Computed values

## ferroelectric orthorhombic (Pca2_1) Hf0.5Zr0.5O2(001) sandwiched between RuAl(110) electrodes under short-circuit conditions, 8 cation planes thick, ordered alloy, CsCl-type RuAl strained to fit the film, abrupt single-domain model, polarization counted from cubic fluorite, polarized from bottom to top, with one O moved from the film's outermost layer into the electrode at the top interface, one per 79 Å², neutral cell
LDA on r²SCAN+rVV10 geometries results
remark: not checked against measurements; an unfinished lab check has two electrodes in the wrong order
energy change on moving that oxygen atom into the electrode: 2.21 eV

## gaseous GaCl2(OCH2CF3)⁻, doublet, anion of: dichloro(2,2,2-trifluoroethoxo)gallium
ωB97X-D3(BJ) results
ZPE: 1.338 eV

## freestanding (010)-oriented HfO2 thin film 6 cation layers thick, cut from the ferroelectric orthorhombic Pca2_1 phase, c as the polar axis, biaxial strain of -3%, no adsorbates
HSE06 on r²SCAN+rVV10 geometries results
remark: this method missed its lab check; the k-mesh can miss a band edge
ionization energy from the bulk VBM averaged over both surfaces: 8.88 eV

## zinc blende AlN co-doped with 16.7% Li and 16.7% V on the cation sites, fully relaxed, single Al32Li8V8N48 SQS
r²SCAN+rVV10 results
remark: not checked against measurements; a structure wasn't relaxed in its final electronic state; a structure has almost no gap, so the k-mesh may be too coarse; an electronic state is unsure; sensitive to the k-mesh or electronic state
total energy difference with respect to the wurtzite phase: 15.5 meV per formula unit

## monoclinic (P21/c) ZrO2 with Mg on 3.12% of the cation sites and compensating vacancies on 1.56% of the O sites, clamped to the polar phase's (001) plane at +1% biaxial strain, in its own lowest orientation, one quasi-random Zr31MgO63 cell
LDA results
remark: not checked against measurements
⟨ε^S⟩, static relative permittivity: 19.6
ε_⊥ at constant strain (long axis ∥ film normal, twofold axis in the film plane): 16.2
mean optical dielectric constant: 5.23
minimum principal value of the static relative permittivity tensor at fixed strain: 16.1
intermediate principal value of the clamped static dielectric tensor: 21.0
largest principal static dielectric constant at fixed strain: 21.6

## GaN with 16.7% cation-site Lu doping in the layered-hexagonal (h-BN-type) phase, layers held planar, lattice-matched in plane to wurtzite (0001), biaxially strained by -1%, one SQS supercell (Ga40Lu8N48)
r²SCAN+rVV10 results
Ga effective coordination number: 3.1
average length of bonds to Ga: 1.843 Å
Lu effective coordination number: 4.1
average length of bonds to Lu: 2.125 Å
N effective coordination number: 2.9
average length of bonds to N: 1.862 Å

## gaseous NbCl3, name: niobium trichloride
binary-encounter-Bethe (BEB) theory on Hartree-Fock orbitals with an ωB97M-V threshold results
remark: not checked against measurements; Hartree-Fock's electronic state may differ from DFT's
electron-impact TICS at 70 eV: 13.2 Å²
electron-impact TICS at 100 eV: 12.8 Å²
electron-impact TICS at 200 eV: 9.99 Å²
electron-impact TICS at 500 eV: 5.79 Å²
electron-impact TICS at 1000 eV: 3.49 Å²

## the gas-phase reaction Si(vinyl)(NMe2)3 → SiH(NMe2)3 + C2H2
CCSD(T)//PBE0-D3(BJ) results
remark: not checked against measurements
H_TS − H_reactants at 298 K, single step: 369.9 kJ mol⁻¹

## gas-phase FeF2(CO)2 fragmenting into FeF(CO)2 and atomic fluorine
PBE0-D3(BJ)//ωB97X-D3(BJ) results
remark: not checked against measurements; a ground state's spin is unsure
dissociation energy at 0 K: 4.34 eV

## cubic In2O3, calcium substitutional on indium, charge 0, spin 1/2, on the In site with 6 O at a mean 2.18 Å, about C1 symmetry, nucleus: In with 5 O at 2.08 to 2.21 Å, 2.53 Å from the atom with the most spin
PBEsol on HSE06 geometries results
remark: a lower, rearranged state exists
quadrupolar coupling constant C_Q of ¹¹⁵In: 95.7 MHz
Voronoi atomic spin population ρ: -0.002 electrons

## an extra Ta atom in amorphous TaN, relaxed from the largest voids, mean over sites
r2SCAN results
remark: a learned potential made the glass
net Bader charge on Ta at the saddle point of the lowest-barrier jump: 1.52 e
volume enclosed by the zero-flux surfaces around Ta at the lowest-barrier hop's saddle point: 14.1 Å3
local magnetic moment of Ta at the transition state of the lowest-barrier jump: 0.0 μ_B
nearest-neighbor distance of Ta at the saddle point of the lowest-barrier hop: 1.99 Å

## gas-phase ligand exchange Rh(CH2CHCHCH2)Cp + AlH3 → RhH(CH2CHCHCH2) + AlH2Cp
transition-state theory with Eckart tunneling on ωB97M-V//ωB97X-D3(BJ) results
remark: not checked against measurements; in ωB97M-V at 300 °C it's limited by the products' separation, so only an upper bound; one step's saddle wasn't found in DFT
log10 P_rxn (per collision, T = 100 °C, high-pressure limit): -18.6
log10 P_rxn (per collision, T = 200 °C, high-pressure limit): -14.1
log10 P_rxn (per collision, T = 300 °C, high-pressure limit): -11.2
log10 P_rxn (per collision, T = 400 °C, high-pressure limit): -9.2

## N on O's site in amorphous In-Ga oxide (In:Ga = 1:2), at an O site originally bonded to Ga at 1.82 Å, In at 2.10 Å, In at 2.21 Å
r2SCAN results
remark: a learned potential made the glass; not checked against measurements, and a related check on crystals missed; a single hole may be bound too weakly; one site in one model
transition level ε(+1/0) measured down from the CBM: 1.48 eV
transition level ε(0/-1) measured down from the CBM: 0.58 eV
transition level ε(+1/0) measured from the VBM: 0.26 eV
transition level ε(0/-1) measured from the VBM: 1.17 eV

## amorphous In-Ga-Zn oxide (In:Ga:Zn = 5:1:6), O atom (bonded to 1 In and 3 Zn; 3.51 Å from the defect) at an O vacancy holding one H (charge -1; as H on metal; the missing O was bonded to 1 In, 1 Ga and 2 Zn; nearest metals Zn at 1.9 Å, Ga at 1.9 Å, In at 2.2 Å, Zn at 2.3 Å and Zn at 3.4 Å)
r2SCAN results
remark: such values missed their lab check; a learned potential made the glass; it may ionize in a larger cell; metals trap two of the electrons, and in HSE06 such forms are almost never as stable as charge +1
¹⁷O quadrupole coupling constant (C_Q): -0.96 MHz
EFG asymmetry parameter η: 0.72

## ionizing collision of an electron with a free BClI molecule producing BI + Cl⁺ + 2e
r²SCAN-D4//ωB97X-D3(BJ) results
remark: not checked against measurements
thermodynamic threshold energy at 0 K: 17.13 eV

## OH⁻-induced splitting of In(OH)2(H2O)-SbH2 (InSb model cluster) at its In–Sb bond under aqueous conditions, with 3 extra water molecules treated explicitly, 1 mol L⁻¹ etchant, via hydrolysis
LC-ωPBE-D3(BJ)/SMD//B3LYP-D4 results
remark: this method missed its lab check; the change with temperature is unreliable; the metal has fewer neighbors than in many solids, so may react far more easily than its film; the metal may hold too few waters; ωB97M-V's barriers on metals are below measured ones
log₁₀(k_TST/s⁻¹) per bond (80 °C, [etchant] = 1 M): -4.9

## NbAs (I41md), free-standing 0.59 nm thick (001) film, 4 atomic layers, unlike faces with the top one Nb-terminated, with 8.3 O atoms/nm² adsorbed in an ordered layer on the top face, 300 K, current along the more conductive in-plane <100> axis
r2SCAN results
remark: not checked against measurements; for the clean film: magnetic here, unlike the bulk, perhaps spuriously
ballistic conductance normalized to the clean-film value in the same crystallographic direction: 1.31

## the gas-phase dissociative electron attachment e⁻ + HfCl2 → HfCl⁻ + Cl
CCSD(T)//ωB97X-D3(BJ) results
remark: not checked against measurements; spin-contaminated
thermodynamic threshold energy at 0 K: 4.78 eV

## amorphous mixed oxide of indium, gallium and zinc in the atomic proportions 1:1:4, In atom (neighbours O at 2.16, 2.16, 2.20, 2.22, 2.23 and 2.31 Å; nearest metal Zn at 3.05 Å; 5.56 Å from the defect) at an O vacancy (charge +1; the missing O was bonded to 4 Zn; nearest metals Zn at 2.0 Å, Zn at 2.1 Å, Zn at 2.2 Å, Zn at 3.2 Å and Zn at 3.3 Å)
HSE06 on r²SCAN geometries results
remark: not checked against measurements; a learned potential made the glass; this method's Ga and In couplings were 30 to 70% too small in two measured radicals; the isotropic part lacks core polarization; this form is never the stable one in HSE06
a_iso(¹¹⁵In): 75.5 MHz
¹¹⁵In HFCC (smallest-magnitude principal component): 73.5 MHz
principal value of A(¹¹⁵In) with the second-largest magnitude: 73.7 MHz
principal ¹¹⁵In hyperfine coupling constant of greatest magnitude: 79.2 MHz

## the reaction Co(acac)* → Co(CH3C(O)CHC(CH2)O)* + H* on Co(0001), acac: acetylacetonate
harmonic transition-state theory on r²SCAN+rVV10//rev-vdW-DF2 results
remark: the same calculation in rev-vdW-DF2 missed its lab check on barriers
decadic logarithm of the forward rate coefficient in s⁻¹ at 200 °C: 9.8
decadic logarithm of the forward rate coefficient in s⁻¹ at 300 °C: 10.4
decadic logarithm of the forward rate coefficient in s⁻¹ at 400 °C: 10.8
base-10 logarithm of the per-site reverse rate constant in s⁻¹ at 300 °C and unit coverages: 5.8

## amorphous InGaZnO4 with a low mass density of 4.75 g cm⁻³, Ga atom (bonded to 4 O; 4.00 Å from the defect) at an O vacancy holding one H (charge +1; as H on metal; the missing O was bonded to 3 In; nearest metals In at 2.0 Å, In at 2.2 Å, In at 2.3 Å, Ga at 3.2 Å and Zn at 3.6 Å)
r2SCAN results
remark: not checked against measurements; a learned potential made the glass; without the cell's charged background, about 0.2 eV higher per unit of positive charge; with the core hole its sign may differ
initial-state ΔBE(Ga 1s) vs. the Ga mean in the defect-free film: 0.20 eV
Ga 1s binding energy shift without final-state effects, relative to the same atom in the absence of the defect: 0.08 eV

## amorphous mixed oxide of indium, gallium and zinc in the atomic proportions 2:2:1, O atom (bonded to 2 Ga and 1 Zn; 3.06 Å from the defect) at interstitial H (charge -1; as a hydroxyl; nearest metals Zn at 2.2 Å, In at 2.5 Å, In at 2.6 Å, Ga at 2.7 Å and Zn at 2.7 Å)
HSE06 on r²SCAN geometries results
remark: such values missed their lab check; a learned potential made the glass; metals trap two of the electrons, and in HSE06 such forms are almost never as stable as charge +1; includes a lasting rearrangement of the glass
¹⁷O quadrupole coupling constant (C_Q): 5.10 MHz

## cubic AlP, sodium substitutional on aluminum, -2 charge state, 1 × 10²⁰ defects per cm³, excluding phonon scattering by free carriers
r²SCAN + T-matrix and Boltzmann transport results
remark: this method missed its lab check on dopants that give free carriers; the defect's scattering is probably a little low
phonon thermal conductivity at 300 K with mean free paths limited to 20 nm by boundary scattering: 10.2 W/m·K
phonon thermal conductivity at 300 K with mean free paths limited to 100 nm by boundary scattering: 19.3 W/m·K
phonon thermal conductivity at 300 K with mean free paths limited to 1000 nm by boundary scattering: 31.2 W/m·K

## Al-substituted polar orthorhombic Hf0.5Zr0.5O2 with Al on 6.25% of cation sites and 1.56% of the O sites vacant to compensate it, ε_xx = ε_yy = -1% referred to the polar phase's (111) plane, this phase's own lowest-energy orientation, one SQS realization, Hf15Zr15Al2O63
PBEsol results
remark: not checked against measurements
minimum pseudocubic lattice parameter: 5.008 Å
intermediate pseudo-cubic cell parameter: 5.022 Å
length of the longest pseudocubic cell edge: 5.209 Å

## gaseous CHCl3, name: trichloromethane
ωB97X-D3(BJ) results
stockholder (Hirshfeld) charge on C: 0.01 e
stockholder (Hirshfeld) charge on H: 0.07 e
partial charge per Cl atom (Hirshfeld): -0.03 e

## HF adsorbed on AlN(10-10) with one OH on each top Al and one H on each top N, undissociated, 1.08 molecules/nm²
rev-vdW-DF2//r²SCAN+rVV10 results
remark: not checked against measurements; the surface is metastable, as it has a lower form
adsorbate binding energy E_b (more negative = stronger binding): -0.71 eV

## free-standing (-101) slab of monoclinic (P21/c) Hf0.5Zr0.5O2 with 12 cation layers, alternating Hf and Zr planes, bare surfaces
one-shot HSE06 on r²SCAN+rVV10 orbitals and geometries results
remark: not checked against measurements; the k-mesh can miss a band edge
electron affinity (EA) based on the bulk conduction band edge, averaged over the top and bottom surfaces: 2.17 eV

## methylated amorphous SiO2 as a model for SiOCH, with 2.8 Si–CH3 nm⁻² and 1.4 OH nm⁻², SiH3(NSi2H6) adsorbed, slab cell with a surface area of 1.45 nm²
HSE06-D3(BJ)//r²SCAN+rVV10 results
remark: not checked against measurements; one patch of a glass that a learned potential made; the slab may have a lower form
adsorption energy of the intact molecule, negative when bound: -0.73 eV

## polar orthorhombic HfO2 with Ce substituting for 6.25% of the cations, (001)-oriented film, ε = +2% (biaxial), one Hf30Ce2O64 special quasirandom structure, monodomain, x1 along the long cell axis, x3 along P referenced to fluorite
LDA results
remark: not checked against measurements
piezoelectric modulus d33,f of a laterally clamped film along the surface normal: -5.96 pm/V

## twin boundary on the (21-32) plane of hcp Zr
LAK + Landauer transport results
remark: the same calculation in r2SCAN missed its lab check
areal resistance: 3.08 fΩ m²
electron reflection coefficient R (mean): 59.8 %
area-normalised Landauer conductance, G/A: 0.1944 ×10¹⁵ S/m²

## gas-phase dissociative ionization e⁻ + HNMe2 → CH2NHMe + H⁺ + 2 e⁻, parent molecule: dimethylamine
ωB97M-V//ωB97X-D3(BJ) results
thermodynamic threshold energy at 0 K: 17.32 eV

## amorphous In-Ga-Zn oxide (In:Ga:Zn = 1:3:2), In atom (neighbours O at 2.05, 2.06 and 2.21 Å; H at 1.73 Å; nearest metal Ga at 3.05 Å; 1.73 Å from the defect) at interstitial H (charge -1; as H on metal; nearest metals In at 1.7 Å, Zn at 1.9 Å, Ga at 2.3 Å, Ga at 2.9 Å and In at 3.3 Å)
LAK ΔSCF on r²SCAN geometries results
remark: not checked against measurements; a learned potential made the glass; usually not the lowest form at this charge; without the cell's charged background, about 0.2 eV higher per unit of positive charge
In 3d core-level binding energy shift relative to the In average in the defect-free film: 0.21 eV